Computed values

crystal; space group; theory; remark; result; measured
Al3O6Y; R3, #146; MACE-MPA-0 (machine-learned potential); -; "shear modulus (Hill average) 97.02 GPa; Young's modulus (Hill average) 247.6 GPa; elastic constant C11 359.4 GPa; elastic constant C12 151.3 GPa; elastic constant C13 91.15 GPa; elastic constant C33 294.1 GPa"; -
MnVZr; Imma, #74; MACE-MPA-0 (machine-learned potential); -; "shear modulus (Hill average) 47.47 GPa; Young's modulus (Hill average) 130.4 GPa; Poisson's ratio (Hill average) 0.374; longitudinal speed of sound in a polycrystal 5.765 km/s; transverse speed of sound in a polycrystal 2.589 km/s; elastic Debye temperature 349.4 K"; -
MoO6Tl2; P-31m, #162; PET-OMat-S (machine-learned potential); -; "shear modulus (Hill average) 54.37 GPa; Young's modulus (Hill average) 145.0 GPa; elastic constant C11 236.1 GPa; elastic constant C12 119.9 GPa; elastic constant C13 101.9 GPa; elastic constant C33 196.0 GPa"; -
cubic O3PbZr; Pm-3m, #221; PBE; -; "shear modulus (Hill average) 79.41 GPa; Young's modulus (Hill average) 203.7 GPa; elastic constant C11 293.1 GPa; elastic constant C12 87.56 GPa; elastic constant C44 66.78 GPa"; C11 180.3 GPa (cubic perovskite, single crystal, paraelectric phase, softened close to the antiferroelectric transition temperature, Brillouin light scattering), C44 71.3 GPa (cubic perovskite, single crystal, paraelectric phase, about 151 K above the antiferroelectric transition, Brillouin light scattering)
ordered AlP0.25Sb0.5As0.25; Pm, #6; MACE-MPA-0 (machine-learned potential); -; "shear modulus (Hill average) 30.45 GPa; Young's modulus (Hill average) 79.16 GPa; Poisson's ratio (Hill average) 0.300; Vickers hardness (empirical estimate) 4.598 GPa; longitudinal speed of sound in a polycrystal 5.345 km/s; transverse speed of sound in a polycrystal 2.858 km/s"; -
C2SiTi; P6_3mc, #186; PBE; -; "shear modulus (Hill average) 77.61 GPa; Young's modulus (Hill average) 203.2 GPa; elastic constant C11 331.3 GPa; elastic constant C12 112.0 GPa; elastic constant C13 116.2 GPa"; -
NbO5W; Pmc2_1, #26; PET-OMAD-S (machine-learned potential); -; "shear modulus (Hill average) 24.59 GPa; Young's modulus (Hill average) 56.07 GPa; Poisson's ratio (Hill average) 0.140; longitudinal speed of sound in a polycrystal 3.383 km/s; transverse speed of sound in a polycrystal 2.188 km/s; elastic Debye temperature 280.9 K"; -
BiGe2Sb3Te8; R3m, #160; PET-MAD-S 1.6 (machine-learned potential); -; "shear modulus (Hill average) 14.25 GPa; Young's modulus (Hill average) 38.61 GPa; elastic constant C11 65.17 GPa; elastic constant C12 30.07 GPa; elastic constant C13 37.74 GPa; elastic constant C33 57.98 GPa"; -
ordered Cd0.75Hg0.25S0.5Se0.5; Pmm2, #25; PET-OMat-S (machine-learned potential); -; "shear modulus (Hill average) 15.86 GPa; Young's modulus (Hill average) 42.83 GPa"; -
CoNiAl2; Fm-3m; MACE-MPA-0 (machine-learned potential); -; "shear modulus (Hill average) 82.98 GPa; Young's modulus (Hill average) 215.3 GPa; elastic constant C11 239.4 GPa; elastic constant C12 145.7 GPa; elastic constant C44 121.6 GPa; Poisson's ratio (Hill average) 0.297"; -
wurtzite AlAs; P6_3mc, #186; GFN1-xTB (tight binding); -; "shear modulus (Hill average) 27.43 GPa; Young's modulus (Hill average) 72.44 GPa; elastic constant C11 106.2 GPa; elastic constant C12 54.31 GPa; elastic constant C13 37.64 GPa; elastic constant C33 134.2 GPa"; AlAs (F-43m): shear modulus 44 GPa, Young's modulus 116 GPa
TaNbSb2; Imm2; SevenNet-l3i5+D3(BJ) (machine-learned potential); doubtful: it relaxed to a cell whose proportions differ from the given one's by over 8%; "shear modulus (Hill average) 34.77 GPa; Young's modulus (Hill average) 96.30 GPa; Poisson's ratio (Hill average) 0.385; longitudinal speed of sound in a polycrystal 4.200 km/s; transverse speed of sound in a polycrystal 1.818 km/s; elastic Debye temperature 223.7 K"; -